Crystal  Space group  Case  Theory  Remark  Result
W2MoSi6  C222, #21  uniaxial strain ε = -1.5% along [100]  DFT-PBEsol  -  volume 13.2 Å³ per atom
AgCrP2Se6  -  sheet, +2.4% uniaxial strain in its plane, at right angles to a shortest lattice vector  DFT-PBEsol  -  ionization potential 5.38 eV
NaTl-type LiZn  Fd-3m, #227  -  DFT (LDA)  without LO-TO splitting  highest zone-center phonon frequency 473 cm⁻¹
HfTiS4  P2/m, #10  -  PBE+D3(BJ)  -  lattice constant a 5.635 Å; lattice constant b 3.488 Å; lattice constant c 6.040 Å; density 4.960 g/cm³; mean distance to the nearest neighbour 2.449 Å; β of the conventional cell 90.06 °